LaBi2O4Cl [P4/mmm] | HSE06 | mean atomic volume 17.8 Å³ per atom